r2SCAN ΔSCF on r2SCAN+rVV10 geometries run on clean Ge(100)-p(2×2) with buckled dimers, Pt atom (in C8H13Pt; bonded to 7 C, and to Ge of the surface) of reacted Pt(MeCp)Me3 (split into C8H13Pt (on Ge) and CH3 (on Ge)), adsorbed at an areal density of 0.78/nm² (remark: its lab check passed, but had no case like this; its calibration, in a metal, may not carry over; other products may be lower; less sure for a transition metal in a compound) finished: BE(Pt 4f7/2) relative to E_vac of the surface prior to adsorption (single-line experimental calibration) = 78.07 eV